Simulation summary

DFT-r2SCAN gives Hg2Sn2Bi3As (space group C2) (remark: doubtful: the cell and its end members may not have kept one structure) a mixing energy relative to HgSnAs2 and HgSnBi2 in the I-42d structure of -1.124 meV per atom.